Simulation summary

Q: What does WC give for Ge$_{\mathrm{B}}$ in monoclinic LiBaBO$_3$ in No. 14 (1 in every 8 substituted)?
A: The net spin moment of the cell is 1 μB and the largest spin moment on one atom is 0.363 μB.

Q: What does DFT (PBEsol) give for F substituting for O (next to 2 Ge and 1 Pd) in a sheet of Pd2GeO6 (1 in 30)?
A: The ionization potential is 6.81 eV.

Task: estimate the hybrid DFT (HSE06) result for the (100) surface of InGaSb2 in Pmn21 (11.1 Å film).
Answer: ionization potential 4.87 eV

Task: estimate the DFT (PBEsol) result for Sn$_{\mathrm{Ge}}$ in orthorhombic LaPd$_2$GeSb in No. 67 (1 in every 6 substituted).
Answer: density of states within about 0.4 eV of the Fermi level 0.432 states/eV per atom

Task: estimate the DFT (PBEsol) result for the (100) surface of Ti5In2Bi in I4/mmm (10.4 Å film).
Answer: work function 4.07 eV

Q: What does DFT (PBEsol) give for Ta$_{\mathrm{Mo}}$ in tetragonal Rb$_2$MoOBr$_5$ in No. 107 (1 in every 4 substituted)?
A: The calculated widest gap near the Fermi level is 0.406 eV and the calculated gap between filled and empty levels is 0.406 eV.

Task: estimate the DFT (r2SCAN) result for rhombohedral Pt$_6$Al$_3$In$_5$Si (platinum aluminum indium silicide) in No. 146.
Answer: density 11.20 g/cm³, mean distance to the nearest neighbour 2.583 Å, lattice constant a 7.631 Å, lattice constant c 16.34 Å, mean distance from In to its 11 nearest neighbours 2.964 Å and mean distance from Al to its 11 nearest neighbours 2.912 Å

Q: What does r2SCAN+D3(BJ) give for S substituting for Cl (site 2 of 2) in Rb4AuICl2 in P2/m (1 in 8)?
A: The net spin moment of the cell is 1 μB and the largest spin moment on one atom is 0.879 μB.